First-principles data

crystal, space group, method, E_hull [meV/atom], cohesive energy [eV per atom], crystal density [g/cm3]
Cs8BeZr6Br20, Fm-3m, r²SCAN+rVV10, 0.0, 3.93, 4.27